Computed values

r2SCAN gives a pair made of hydrogen in an interstitial position and zinc on the gallium site in ZnGaInO4 in P2/m, monoclinic (ordered cation sublattice, most stable configuration taken separately for each charge state) (remark: not checked against measurements) a minimum principal component of the elastic dipole tensor for q = 0 (positive = expansive) of 5.2 eV, an intermediate eigenvalue of the elastic dipole tensor in charge state 0 (positive for lattice expansion) of 5.7 eV and a highest principal component of the elastic dipole tensor, P_max (charge state 0, positive for expansion of the host) of 8.9 eV. r2SCAN gives copper replacing aluminum in L12 ScAl3 (remark: not checked against measurements) an algebraically smallest eigenvalue of Pij, the elastic dipole tensor (positive if the crystal expands) of -3.0 eV, a middle principal value of the elastic dipole tensor Pij (positive = expands the crystal) of -1.7 eV and a maximum eigenvalue of the elastic dipole tensor Pij (positive = expansive) of -1.7 eV. r2SCAN predicts that the oxygen vacancy in A-La2O3 (lowest-energy structure taken separately for each charge) (remark: not checked against measurements) has a lowest eigenvalue of the elastic dipole tensor in charge state +2, with the Fermi level at the VBM (positive for lattice expansion) of -0.5 eV, a median eigenvalue of Pij for q = +2 and EF = Ev (positive = lattice expansion) of -0.5 eV and a largest eigenvalue of the defect force-dipole tensor at charge +2, with the Fermi level at the valence band edge (positive when the defect expands the lattice) of 4.3 eV. HSE06 gives a vacancy of Al in zinc-blende AlAs in F-43m (in its lowest form at each charge) (remark: the spin is unsure; not checked against measurements) a lowest eigenvalue of the elastic dipole tensor in charge state -1, with the Fermi level at the VBM (positive for lattice expansion) of -5.0 eV, a median eigenvalue of Pij for q = -1 and EF = Ev (positive = lattice expansion) of -5.0 eV and a largest eigenvalue of the defect force-dipole tensor at charge -1, with the Fermi level at the valence band edge (positive when the defect expands the lattice) of -0.2 eV. DD-r2SCAN predicts that a pair made of interstitial oxygen and silicon replacing hafnium in ferroelectric orthorhombic HfO2 (lowest-energy structure taken separately for each charge) (remark: not checked against measurements) has a minimum principal component of the elastic dipole tensor for q = 0 (positive = expansive) of -1.8 eV, an intermediate eigenvalue of the elastic dipole tensor in charge state 0 (positive for lattice expansion) of 5.6 eV and a highest principal component of the elastic dipole tensor, P_max (charge state 0, positive for expansion of the host) of 15.1 eV. DD-r2SCAN predicts that a pair made of the oxygen vacancy and carbon replacing oxygen in monoclinic ZrO2 in P21/c, monoclinic (lowest-energy structure taken separately for each charge) (remark: not checked against measurements) has a minimum principal component of the elastic dipole tensor for q = 0 (positive = expansive) of 3.5 eV, an intermediate eigenvalue of the elastic dipole tensor in charge state 0 (positive for lattice expansion) of 6.0 eV and a highest principal component of the elastic dipole tensor, P_max (charge state 0, positive for expansion of the host) of 8.8 eV. HSE06 predicts that interstitial Ga in C in Fd-3m (in the lowest form on its migration path) (remark: a rival form or path lies close; the same calculation in r2SCAN missed its lab check) has a lowest eigenvalue of the elastic dipole tensor in charge state +1, with the Fermi level at the VBM (positive for lattice expansion) of 38.8 eV, a median eigenvalue of Pij for q = +1 and EF = Ev (positive = lattice expansion) of 53.8 eV and a largest eigenvalue of the defect force-dipole tensor at charge +1, with the Fermi level at the valence band edge (positive when the defect expands the lattice) of 82.9 eV. r2SCAN predicts that a pair made of interstitial nitrogen and oxygen replacing nitrogen in wurtzite GaN in P63mc, hexagonal (lowest-energy structure taken separately for each charge) (remark: not checked against measurements) has a minimum principal component of the elastic dipole tensor for q = 0 (positive = expansive) of 6.9 eV, an intermediate eigenvalue of the elastic dipole tensor in charge state 0 (positive for lattice expansion) of 12.4 eV and a highest principal component of the elastic dipole tensor, P_max (charge state 0, positive for expansion of the host) of 19.3 eV. HSE06 gives a pair made of fluorine in an interstitial position and phosphorus replacing silicon in zincblende SiGe (ordered alloy, lowest-energy configuration for each charge state) (remark: not checked against measurements) a minimum principal component of the elastic dipole tensor for q = 0 (positive = expansive) of 0.5 eV, an intermediate eigenvalue of the elastic dipole tensor in charge state 0 (positive for lattice expansion) of 2.9 eV and a highest principal component of the elastic dipole tensor, P_max (charge state 0, positive for expansion of the host) of 3.6 eV. r2SCAN predicts that cobalt replacing germanium in rutile GeO2 (lowest-energy structure taken separately for each charge) (remark: the supercell may bias an open shell's anisotropy; not checked against measurements) has a minimum principal component of the elastic dipole tensor for q = 0 (positive = expansive) of -3.6 eV, an intermediate eigenvalue of the elastic dipole tensor in charge state 0 (positive for lattice expansion) of -2.6 eV and a highest principal component of the elastic dipole tensor, P_max (charge state 0, positive for expansion of the host) of -1.3 eV. DD-r2SCAN predicts that silicon replacing nitrogen in wurtzite AlN (lowest-energy structure taken separately for each charge) (remark: not checked against measurements) has a lowest eigenvalue of the elastic dipole tensor in charge state +1, with the Fermi level at the VBM (positive for lattice expansion) of 17.5 eV, a median eigenvalue of Pij for q = +1 and EF = Ev (positive = lattice expansion) of 23.5 eV and a largest eigenvalue of the defect force-dipole tensor at charge +1, with the Fermi level at the valence band edge (positive when the defect expands the lattice) of 25.8 eV. PBEsol gives cobalt replacing copper in khatyrkite (Al2Cu) (remark: not checked against measurements) an algebraically smallest eigenvalue of Pij, the elastic dipole tensor (positive if the crystal expands) of -3.3 eV, a middle principal value of the elastic dipole tensor Pij (positive = expands the crystal) of -2.1 eV and a maximum eigenvalue of the elastic dipole tensor Pij (positive = expansive) of -2.1 eV.